According to rev-vdW-DF2, *RuH<sub>2</sub>(PF<sub>3</sub>)<sub>3</sub> → *RuH(PF<sub>3</sub>)<sub>3</sub> + *H on the Al/Ru-terminated RuAl(110) facet has a Ru-H bond length in the transition state (breaking bond) of 2.06 angstrom, a magnitude of the imaginary vibrational wavenumber at the saddle point, slab kept rigid of 275 cm-1, a net Bader charge of the adsorbate at the transition state of -1.21 e and a zero-point energy correction to the forward activation energy of -0.04 eV.
At the r²SCAN level, Ti-doped 4H-SiC (P6₃mc, 1.3×10²¹ cm⁻³, 2.78% of C sites substituted) (periodic supercell, dopant charge state q = 0, k site next to 4 Si, undoped r2SCAN cell parameters, site point group C<sub>s</sub>, SOC not included) (remark: not checked against measurements) shows a theoretical mean energy of the lowest Ti d level in the gap (above the valence band edge) of 1.17 eV, a theoretical bottom of the lowest Ti d level in the gap (above the valence band edge) of 0.90 eV, a theoretical top of the lowest Ti d level in the gap (above the valence band edge) of 1.41 eV, a filling of the lowest Ti d level in the gap of 100 % and a share on Ti of the lowest Ti d level in the gap of 46 %.
According to LAK on r²SCAN geometries, a Ga atom (bonded to 5 O; 3.64 Å from the defect) at an O vacancy holding one H (charge +1; as H on metal; the missing O was bonded to 1 In and 2 Ga; nearest metals Ga at 1.9 Å, In at 2.1 Å, Ga at 2.4 Å, Zn at 2.8 Å and In at 3.6 Å) in a-In–Ga–Zn–O with cation ratio In:Ga:Zn = 1:2:1 (remark: such values missed their lab check; a learned potential made the glass) has a ⁷¹Ga quadrupole coupling constant (C_Q) of -11.0 MHz.
According to RPBE on r²SCAN+rVV10 geometries, a ferroelectric o-phase (Pca21) Hf<sub>0.5</sub>Zr<sub>0.5</sub>O<sub>2</sub> (001) layer between two grounded N-terminated TiN (111) contacts (8 cation planes thick, ordered alloy, rock-salt TiN strained to fit the film, abrupt single-domain model, polarization counted from cubic fluorite, with 1 O removed for each outermost cation at its top interface, polarized toward the top interface) (remark: the same calculation in HSE06 missed its lab check; an electrode reconstructed) has an electron Schottky barrier height with polarization pointing away from the interface of 1.27 eV, an electron barrier height for polarization directed toward the interface of 0.52 eV, a hole injection barrier at the electrode from which the polarization points away of 2.84 eV and a p-type Schottky barrier with polarisation pointing towards the interface of 3.59 eV.
At the PBEsol ΔSCF on r²SCAN+rVV10 geometries level, an O atom (bonded to S, and to Ru of the surface) of intact adsorbed SOCl2 on Ru(0001) surface with a 1/4 ML p(2×2) oxygen adlayer in hcp hollow sites (coverage 0.99 × 10¹⁴ cm⁻²) (remark: not checked against measurements; at best metastable, as a reacted form is lower) shows an O 1s BE shift (after adding the work function of the surface without adsorbates, reference: O attached to S in SOCl<sub>2</sub> vapor) of -2.06 eV.
At the GGA-PBEsol level, one W adatom at the triangular-microfaceted B step of the Ag(111) surface (remark: the adatom is metastable, as it's lower once it enters or rearranges the surface) shows a ΔE(terrace → step foot) of -1.020 eV.
At the r²SCAN molecular dynamics level, one impact of a neutral 25 eV Cl atom on m-HfO<sub>2</sub>(-111) fluorinated to 18.3 F atoms/nm² (0° incidence, line of flight 1.14 Å from F located 1.0 Å above the top and 1.30 Å from Hf located 0.5 Å under the top, surface temperature 0 K) (remark: one trajectory, not a mean) shows a kinetic energy of the atoms remaining in or on the target in the last MD frame (410 fs) of 7.21 eV, a ΔE<sub>pot</sub> at end of run (410 fs) of 8.72 eV and a cumulative energy removed by heat-bath damping at the end of the run (t = 410 fs) of 8.61 eV.
At the GGA-PBEsol level, the band of the bend of OH bonded to three La (one mode per cell) at the reacting site after the step O-H* + SiMe3(NMe2) → O-SiMe3* + HNMe2 on hydroxylated hexagonal La<sub>2</sub>O<sub>3</sub>(0001) surface with 10.0 OH/nm² (computational cell 1.2 nm² in area) (remark: such values missed their lab check in r2SCAN+rVV10; one of several forms of this termination; the product may have lower forms) shows a wave number (harmonic) of 521 cm-1.
At the DD-r²SCAN level, the Be<sub>C</sub>–Be<sub>C</sub> pair in cubic C (Fd-3m, No. 227) (energetically preferred configuration in each charge state) shows a V<sub>rel</sub> (q = 0) of 5.9 Å^3, a strain derivative of the formation energy in charge state 0 under tensile biaxial strain in the (001) plane of -311 meV/%, a rate of change of the formation energy with uniaxial-stress tensile strain along [110], q = 0, lowest value over orientations of -234 meV/% and a highest slope of formation energy vs. tensile strain among defect orientations, uniaxial stress along [110], charge 0 of -74 meV/%.
According to RPBE//r²SCAN+rVV10, the etch step (*GeH)(*Si)2Si(OH) + HBr(g) → (*GeH)(*Si)2SiBr + H2O(g) (HBr replacing OH) on Si<sub>0.5</sub>Ge<sub>0.5</sub>(100) with Si–OH and Ge–H on every dimer, alternating between the two sides of the row (initial d(Si–O) = 1.66 Å, d(Si–Si) = 2.35 and 2.36 Å, d(Si–Ge) = 2.47 Å at the reacting Si, 1.66 Å bond cleaved, 1.22 nm² supercell) (remark: r2SCAN+rVV10 missed its lab check on barriers; one random arrangement of the alloy) has an activation energy E<sub>a</sub> with respect to the adsorbed reactant state of 0.75 eV, an E(TS) − E(separated reactants) of 0.67 eV and an activation energy of the reverse reaction starting from the adsorbed products of 0.83 eV.
According to r²SCAN+rVV10, the band of the antisymmetric C-H stretch of CH3 bonded to N (mixed with the C-H stretch of CH3 bonded to N; the 2nd highest in wavenumber of 3 such; 7 modes per cell) at the reacting site after the step Hf(NMe2)4 → Hf(NMe2)3* + NMe2* on clean AlN(10-10) slab (computational cell 0.9 nm² in area) (remark: the product may have lower forms) has a mean internuclear distance r of the bonds taking part in the stretch of 1.099 angstrom and a longitudinal Cartesian force constant between the bonded atoms of 28.1 eV/Å².
According to ωB97X-D3(BJ), the homogeneous gas reaction TiF<sub>4</sub> + SiHCl → Ti(SiHClF)F<sub>3</sub> (bond insertion) has a Hirshfeld charge at the Ti center of the product of 0.66 e and a Hirshfeld charge at the Si center of the product of 0.32 e.
According to r²SCAN, an O atom (bonded to 2 In and 1 Ga; 3.09 Å from the defect) at interstitial H (charge -1; as H on metal; nearest metals In at 1.8 Å, In at 2.3 Å, Ga at 2.5 Å, In at 3.2 Å and Ga at 3.5 Å) in amorphous indium gallium oxide with an atomic In:Ga ratio of 2:1 (remark: such values missed their lab check; a learned potential made the glass; usually not the lowest form at this charge) has a ¹⁷O NMR quadrupolar coupling parameter C_Q of 4.84 MHz and an EFG tensor asymmetry of 0.56.
At the r²SCAN+rVV10 level, polar Pca2₁ Hf<sub>0.5</sub>Zr<sub>0.5</sub>O<sub>2</sub> with cation-site fractions of 3.12% Ca and 6.25% Ta (zero stress, one Zr<sub>15</sub>Hf<sub>14</sub>Ta<sub>2</sub>CaO<sub>64</sub> special quasirandom structure (SQS)) shows an effective coordination number (ECN) of Ca of 6.8, an average bond distance of Ca to its bonded neighbors of 2.297 angstrom, an effective coordination number (ECN) of O of 3.4 and an average bond distance of O to its bonded neighbors of 2.131 angstrom.
At the r²SCAN+rVV10 level, Sr-doped m-Hf<sub>0.75</sub>Zr<sub>0.25</sub>O<sub>2</sub> (P21/c), 6.25 cat% Sr, with 3.12% compensating O vacancies (zero stress, one Hf<sub>23</sub>Zr<sub>7</sub>Sr<sub>2</sub>O<sub>62</sub> special quasirandom structure (SQS)) shows a mean net Bader charge of Hf of 2.71 e.
At the r²SCAN+rVV10 level, hydroxylated monoclinic ZrO2(-111), with 4.5 bridging OH per nm², after adsorbing 0.8 HCl per nm² (1.33 nm² cell) (remark: a rebuilt layer, which a real surface needn't reach; from a provisional projection) shows a mean ICOHP for H-O pairs where the added H binds to 1 O of -8.58 eV and an avg. H-O bond order from ICOBI, added H on 1 O of 0.66.